Formula & Symmetry & Method & Remark & Result \\
\hline
BaIBr & #62 & PBEsol, with HSE06's band energies & - & momentum scattering time of holes 5 fs; hole mobility along the highest-mobility axis (full matrix elements) 11 cm²/(V s); thermopower magnitude at a hole density of 10¹⁸ cm⁻³ from the same model 490 uV/K; density of states effective mass m*_d of holes from HSE06 bands 1.04 m_e; product of the electron mobility and the 3/2 power of the relative DOS effective mass 9 cm²/(V s); product of the hole mobility and the 3/2 power of the relative DOS effective mass 8 cm²/(V s) \\
defect chalcopyrite CdIn2Te4 & - & PBEsol, with HSE06's band energies & - & momentum scattering time of holes 38 fs; hole mobility along the highest-mobility axis (full matrix elements) 130 cm²/(V s); thermopower magnitude at a hole density of 10¹⁸ cm⁻³ from the same model 390 uV/K; density of states effective mass m*_d of holes from HSE06 bands 0.47 m_e; product of the hole mobility and the 3/2 power of the relative DOS effective mass 37 cm²/(V s); μ_p in the basal plane of a uniaxial (tetragonal, trigonal or hexagonal) crystal 130 cm²/(V s) \\
α-PbO2-type TiO2 & - & PBEsol, with HSE06's band energies & not converged & momentum scattering time of holes 28 fs; thermopower magnitude at a hole density of 10¹⁸ cm⁻³ from the same model 530 uV/K; product of the hole mobility and the 3/2 power of the relative DOS effective mass 140 cm²/(V s) \\
ordered Al2CSe0.5S0.5 & #82 & PBEsol, with HSE06's band energies & - & momentum scattering time of holes 35 fs; hole mobility μ_h along the tetragonal, trigonal or hexagonal c axis 59 cm²/(V s); hole mobility along the highest-mobility axis (full matrix elements) 73 cm²/(V s); thermopower magnitude at a hole density of 10¹⁸ cm⁻³ from the same model 510 uV/K; density of states effective mass m*_d of holes from HSE06 bands 1.15 m_e; μ_e ⊥ c (tetragonal, trigonal or hexagonal) 580 cm²/(V s) \\